PBE+D3 run on CdO (Fm-3m) (remark: doubtful) finished: near-Fermi-level density of states (DOS, window half-width ≈ 0.2 eV) = 0.044 states/eV per atom
DFT-PBE run on HfSnTe4 (#156) finished: near-Fermi-level density of states (DOS, window half-width ≈ 0.2 eV) = 0.363 states/eV per atom
TPSS run on W (Im-3m) finished: near-Fermi-level density of states (DOS, window half-width ≈ 0.2 eV) = 0.451 states/eV per atom, ⟨v_F⟩ = 7.848 10⁵ m/s
LDA (VWN) run on CoAl (R-3m), -2% biaxial strain in the (0001) plane finished: near-Fermi-level density of states (DOS, window half-width ≈ 0.2 eV) = 0.970 states/eV per atom, ⟨v_F⟩ = 3.470 10⁵ m/s, maximum local spin moment = 0.000 μ_B
DFT-PBEsol run on niobium monophosphide (#187) finished: near-Fermi-level density of states (DOS, window half-width ≈ 0.2 eV) = 0.286 states/eV per atom, ⟨v_F⟩ = 3.080 10⁵ m/s
DFT-PBEsol run on V6BC3 (Amm2) finished: near-Fermi-level density of states (DOS, window half-width ≈ 0.2 eV) = 0.500 states/eV per atom
DFT-PBEsol run on MnP-type PdSi (Pnma), +1.5% biaxial strain in the (010) plane finished: near-Fermi-level density of states (DOS, window half-width ≈ 0.2 eV) = 0.286 states/eV per atom, strain energy E_s = 2.254 meV/atom, avg. in-plane stress (+ = tension) = 1.314 GPa
DFT (LDA) run on BaMgVO4 (I4mm) finished: near-Fermi-level density of states (DOS, window half-width ≈ 0.2 eV) = 0.482 states/eV per atom, spin polarization near E_F = 74.00 %, maximum local spin moment = 0.458 μ_B